Simulation summary

[r2SCAN+rVV10] Si0.21Sb0.15Te0.64 glass (remark: a learned potential made the glass; this method failed its lab check; its conductivities tend to be low): κAF at 100 K = 0.111 W/mK, κAF at 150 K = 0.115 W/mK, κAF at 200 K = 0.117 W/mK, κAF at 250 K = 0.118 W/mK, κAF at 400 K = 0.120 W/mK, κAF at 500 K = 0.120 W/mK
[r2SCAN+rVV10] Si0.7Y0.3O1.85 glass (remark: a learned potential made the glass; this method failed its lab check; its conductivities tend to be low): κAF at 600 K = 0.909 W/mK
[r2SCAN+rVV10] In0.55Zn0.24Zr0.21O1.485 glass (remark: a learned potential made the glass; this method failed its lab check; its conductivities tend to be low): κAF at 100 K = 0.461 W/mK, κAF at 150 K = 0.611 W/mK, κAF at 200 K = 0.715 W/mK, κAF at 250 K = 0.786 W/mK, κAF at 400 K = 0.894 W/mK, κAF at 500 K = 0.925 W/mK
[r2SCAN+rVV10] In0.6Ge0.26Sn0.14O1.7 glass (remark: a learned potential made the glass; this method failed its lab check; its conductivities tend to be low): κAF at 100 K = 0.433 W/mK, κAF at 150 K = 0.563 W/mK, κAF at 200 K = 0.651 W/mK, κAF at 250 K = 0.712 W/mK, κAF at 400 K = 0.806 W/mK, κAF at 500 K = 0.834 W/mK
[r2SCAN+rVV10] B–N glass (60 at.% B and 40 at.% N, ρ = 2.316 g/cm³) (remark: a learned potential made the glass; this method failed its lab check; its conductivities tend to be low): κAF at 600 K = 2.20 W/mK
[r2SCAN+rVV10] amorphous Si67H20N7C6 at 2.205 g/cm³ (remark: a learned potential made the glass; the alloy has partly unmixed; this method failed its lab check; its conductivities tend to be low): κAF at 600 K = 0.668 W/mK
[r2SCAN+rVV10] amorphous Al50Si50 oxynitride with 10% N (remark: a learned potential made the glass; this method failed its lab check; its conductivities tend to be low): κAF at 600 K = 1.37 W/mK
[r2SCAN+rVV10] amorphous Si76Ba14Al10 oxynitride with 16% N (remark: a learned potential made the glass; this method failed its lab check; its conductivities tend to be low): κAF at 100 K = 0.376 W/mK, κAF at 150 K = 0.535 W/mK, κAF at 200 K = 0.648 W/mK, κAF at 250 K = 0.731 W/mK, κAF at 400 K = 0.879 W/mK, κAF at 500 K = 0.932 W/mK
[r2SCAN+rVV10] amorphous Hf77Al12Ti11 oxide (remark: a learned potential made the glass; this method failed its lab check; its conductivities tend to be low): κAF at 600 K = 1.02 W/mK
[r2SCAN+rVV10] amorphous Hf50Lu39Si11 oxynitride with 13% N (remark: a learned potential made the glass; this method failed its lab check; its conductivities tend to be low): κAF at 100 K = 0.377 W/mK, κAF at 150 K = 0.506 W/mK, κAF at 200 K = 0.604 W/mK, κAF at 250 K = 0.675 W/mK, κAF at 400 K = 0.788 W/mK, κAF at 500 K = 0.823 W/mK
[r2SCAN+rVV10] Zn0.62Al0.38O1.19 glass (remark: a learned potential made the glass; this method failed its lab check; its conductivities tend to be low): κAF at 100 K = 0.428 W/mK, κAF at 150 K = 0.570 W/mK, κAF at 200 K = 0.669 W/mK, κAF at 250 K = 0.739 W/mK, κAF at 400 K = 0.853 W/mK, κAF at 500 K = 0.889 W/mK
[r2SCAN+rVV10] C–H glass (74 at.% C and 26 at.% H, ρ = 1.792 g/cm³) (remark: a learned potential made the glass; this method failed its lab check; its conductivities tend to be low): κAF at 600 K = 1.54 W/mK